{"formula": "hexagonal Si3N4 (11-20)/InAs (110)", "xc": "r2SCAN+rVV10", "work per unit area to separate the interface into two free surfaces [J m-2]": 1.37, "shortest interatomic distance across the interface [Å]": 2.16, "dipole-induced potential shift at the interface [eV]": 2.03}
{"formula": "BaHfxTi1−xO3 (x = 0.5)/LaxY1−xScO3 (x = 0.5) interface on a (001) BaHf0.5Ti0.5O3 substrate", "xc": "a dielectric-dependent hybrid with spin–orbit coupling", "band offset VBM(first layer) − VBM(second layer) [eV]": -0.061, "calculated band gap Eg of the first layer [eV]": 4.217, "calculated band gap Eg of the second layer [eV]": 6.099}
{"formula": "SnO2 (100) with a TbTe (100) overlayer", "xc": "r2SCAN+rVV10 with HSE06 band edges", "remark": "this method failed a lab check: a barrier's change between two metals on one substrate; 4f levels left out", "n-SBH [eV]": -0.33, "p-SBH [eV]": 3.19}
{"formula": "CuAu (101)/N-terminated ε-TaN-structured TaN (11−21) interface", "xc": "r2SCAN+rVV10", "reversible work per unit area to separate the interface into two free surfaces [J m-2]": 2.18, "Wad (capped at 2γ_metal) [J m-2]": 2.18, "contact angle θ [degrees]": 57, "interfacial distance [Å]": 1.83}
{"formula": "trigonal La2O3 (0001)/Fe (111)", "xc": "r2SCAN+rVV10", "remark": "this method missed its lab check", "zero-frequency relative permittivity of the film's bulk crystal in the out-of-plane direction": 24.9, "electronic contribution to the film material's bulk dielectric constant along the normal": 4.42}
{"formula": "AgInS2 (103) on top of AgGaSe2 (103), fit 4", "xc": "HSE", "remark": "not checked against measurements", "band offset VBM(film) − VBM(substrate) [eV]": -0.32, "band offset CBM(film) − CBM(substrate) [eV]": -0.26}
{"formula": "Pnma GeSe(001) on Pm-3m LaAlO3(110)", "xc": "r2SCAN+rVV10", "work per unit area to separate the interface into two free surfaces [J m-2]": 0.71, "shortest interatomic distance across the interface [Å]": 1.87, "dipole-induced potential shift at the interface [eV]": 0.18}
{"formula": "I4/mcm Nb5Si3(110) on Pm-3m CsPbCl3(110)", "xc": "r2SCAN+rVV10", "remark": "this method failed a lab check: work of separation", "work per unit area to separate the interface into two free surfaces [J m-2]": 1.34}
{"formula": "Mg3P2 (110) on top of CuAlSe2 (101)", "xc": "r2SCAN+rVV10 with HSE06 band edges", "band offset VBM(film) − VBM(substrate) [eV]": -0.20, "band offset CBM(film) − CBM(substrate) [eV]": -0.28}
{"formula": "1T'-MoTe2 (001)/Rb2HgO2 (001)", "xc": "r2SCAN+rVV10", "remark": "this method failed a lab check: work of separation", "work per unit area to separate the interface into two free surfaces [J m-2]": 0.26}
{"formula": "FeB4/AlGaN2 (000-1) interface", "xc": "r²SCAN", "specific interface energy γi [J m-2]": 1.68}
{"formula": "P4/mcc TaTe4(100) on P63mc CdS(11-20)", "xc": "r2SCAN+rVV10", "shortest interatomic distance across the interface [Å]": 2.87, "dipole-induced potential shift at the interface [eV]": -0.46}
{"formula": "Mg substituting for Al or Ga at the AlAs/GaAs(001) interface", "case": "1.56×10¹⁴ atoms/cm²", "xc": "HSE", "energy to transfer the dopant from the GaAs interior to the interface [eV]": 0.04, "energy to transfer the dopant from the AlAs interior to the interface [eV]": -0.09, "energy change on moving the impurity from the interior of GaAs to the interior of AlAs [eV]": 0.13}
{"formula": "K/CdS (10-10) interface", "xc": "r²SCAN", "specific interface energy γi [J m-2]": -1.88}
{"formula": "Pb2ZrTiO6 (100) [perovskite (110)] with a Hf5Ge3 (10-10) overlayer", "xc": "r2SCAN+rVV10 with HSE06 band edges", "remark": "this method failed a lab check: a barrier's change between two metals on one substrate", "p-SBH [eV]": 2.84}
{"formula": "Ti (10-10)/BaTe2 (100)", "xc": "r2SCAN+rVV10", "shortest interatomic distance across the interface [Å]": 2.62, "dipole-induced potential shift at the interface [eV]": 0.07}